| compound | space group | system | theory | enthalpy of formation [eV/atom] |
|---|---|---|---|---|
| Ca3Au2Bi2 | No. 65 | - | r2SCAN | -0.9 |
| TmMnGe | P-62m | - | r2SCAN | -0.7 |
| Hf4Ru12C3 | No. 123 | - | r2SCAN | -0.4 |
| Ga5As3Te3 | Pmm2 | - | HSE06 | -0.4 |
| Lu2AuZn | No. 225 | - | r2SCAN | -0.6 |
| ScMg15Cu16As16 | Pm | no spin | r2SCAN | -0.4 |
| CaSiTeO6 | P312 | - | r2SCAN | -2.3 |
| V6FeNi | No. 200 | - | r2SCAN | -0.1 |